DFT-HSE06 run on BaInAs in Pnma finished: mean density of states in a window of roughly ±0.4 eV centred on EF = 0.150 states/eV per atom
PBE0-1/3 run on Ca₂CdBi₂ in Cmc2₁, Hg at the Cd position, 1 in 6 finished: calculated largest eigenvalue gap in the neighborhood of the Fermi level = 1.280 eV, calculated HOMO-LUMO gap = 1.280 eV
HSEsol run on Mg₆SSe₅(010) slab in C2/m, 5.7 Å film finished: calculated smallest valence-to-conduction band gap at the same k-point = 1.025 eV
DFT-r2SCAN run on GaAl3Sb4 in I-42m, neutral Sb-on-Ga antisite, 32-atom cell, from the pure elements (remark: doubtful) finished: defect formation enthalpy ΔHf = 1.84 eV
GW (G₀W₀@r²SCAN) run on KNbO₃ in P4mm, Na at the K position, 1 in 8 finished: calculated largest eigenvalue gap in the neighborhood of the Fermi level = 2.839 eV, calculated HOMO-LUMO gap = 2.839 eV
rev-vdW-DF2 run on ScTiCu₄Al₂ in P4/mmm, neutral Sc vacancy, 32-atom cell finished: mean density of states in a window of roughly ±0.4 eV centred on EF = 0.429 states/eV per atom
r²SCAN+rVV10 run on In₃Ga₅N₈ in Cm, neutral N vacancy (site 4 of 6), 32-atom cell, from the pure elements (remark: doubtful: it includes the strain energy of another functional's geometry) finished: defect formation enthalpy ΔHf = 2.83 eV
r²SCAN+D3(BJ)-ATM run on MgZnTe₂ in Pna2₁ finished: formation energy from the elements = -0.78 eV/atom
DFT-r2SCAN run on FeCo3Pt4 in I4/mmm finished: lattice constant a = 5.405 Å, c-axis lattice parameter = 7.437 Å
r²SCAN+D3(BJ) run on AuAg₂S₂ in I4/mmm, N at the S position, 1 in 10 finished: mean density of states in a window of roughly ±0.4 eV centred on EF = 0.254 states/eV per atom
DFT-PBEsol run on Ru2Ni3Al5 in Cmmm finished: volume = 12.4 Å³ per atom
DFT-PBEsol run on CrMnIrSi in F4̄3m (remark: doubtful) finished: incompressibility = 241 GPa